DFT results

When B-for-Ta substitution in amorphous Ru$_{37}$Ta$_{37}$N$_{26}$ (mean over sites) is calculated with PBEsol on r²SCAN geometries (remark: not checked against measurements; a learned potential made the glass; some hops differ from the host atom's; only 1 site gave a value; sites were chosen for an easy hop of the host's atom), the binding energy with an adjacent tantalum vacancy, positive when binding is favorable is 0.86 eV and the difference in vacancy-mediated diffusion activation energy from Ta self-diffusion, taken as barrier difference less vacancy binding energy is -2.04 eV.
We ran DFT (r2SCAN) on Hf-for-Ta substitution in amorphous Cu$_{50}$Ta$_{50}$ (mean over sites) (remark: not checked against measurements; a learned potential made the glass; only 1 site gave a value; sites were chosen for an easy hop of the host's atom) and found that its binding energy with an adjacent tantalum vacancy, positive when binding is favorable is 0.74 eV and its barrier to jump into a neighbouring Ta vacancy is 0.15 eV.